1. Nb2 Ru8 Ta1 Ti1 (No. 160): PET-OMat-S (machine-learned potential) (remark: without LO-TO splitting) ω_max(Γ) 298 cm^-1
2. ZrReS3Te (P3m1), -1.2% biaxial strain in the (0001) plane: PBE+D3(BJ) (0001) out-of-plane strain 0.424 %